Simulation summary

Task: estimate the r²SCAN result for cubic LiDyPd6O8 [Pm-3, #200].
Answer: K0 181 GPa

Q: What does r2SCAN+rVV10 give for trigonal AgPd2Se3 [P-3m1, #164]?
A: The K0 is 70 GPa.

Q: What does LDA give for tetragonal Ti3Ge [I-4, #82]?
A: The K0 is 139 GPa.

Task: estimate the r²SCAN result for K2ZrTe3 [P21/m].
Answer: K0 26 GPa

Task: estimate the r2SCAN+rVV10 result for orthorhombic SrNiIr [Imma, #74].
Answer: K0 125 GPa

Task: estimate the r2SCAN+rVV10 result for monoclinic Ti3Sn5S12 [Pm, #6].
Answer: K0 35 GPa

Q: What does r²SCAN give for Bi6VO12 [R-3]?
A: The K0 is 86 GPa.

Q: What does r2SCAN+rVV10 give for B2 LaIn?
A: The K0 is 54 GPa.